Calculated properties

r²SCAN+rVV10 run on KMgF₃(110) [Pm3̄m]/CuGaSe₂(101) [I4̄2d], lattice match 2 finished: work of separation = 0.618 J/m², shortest distance across = 1.96 Å, interface dipole = -0.941 eV